PET-OMat-S (machine-learned potential) run on intermetallic Rh₈CoNi (space group P2/m, no. 10) finished: Voigt–Reuss–Hill shear modulus = 131.8 GPa, aggregate Young's modulus Y (VRH) = 329.2 GPa, maximum phonon frequency at Γ (simulation cell) = 253.4 cm-1, mixing energy relative to Rh₄Co and Rh₄Ni in the R-3m structure = -0.151 meV per atom, ν_VRH = 0.249, aggregate compressional wave velocity V_P = 5.841 km s⁻¹
WC run on Sc5Ag4Al (space group P4/mmm), (110) surface, 9.6 Å film finished: calculated VBM–CBM gap = 0.00 eV